| crystal | symmetry | system | theory | remark | no. of unpaired electrons for defect charge 0 | no. of unpaired electrons for defect charge -1 |
|---|---|---|---|---|---|---|
| Sr7Hf(BO3)6 | R-3 | Al on Hf's site | r2SCAN with HSE06 band edges | further charges may be stable | 1 | 0.00 |